{"formula": "compacted amorphous SiO2", "case": "one Kr atom, at one cell's bottleneck, in a ring of 8 Si and 8 O atoms, centred 1.84 Å from the nearest atom of the undisturbed glass, closest contact Kr to O 2.57 Å", "xc": "r²SCAN+rVV10", "remark": "not checked against measurements; the glass is a bond-switching model", "barrier to permeation (highest point of the easiest path through the glass, relative to the free gas) [eV]": 2.15, "barrier to diffusion (highest point of the easiest path through the glass, relative to the lowest site) [eV]": 2.37, "zero-point correction to the barrier to permeation [eV]": 0.02}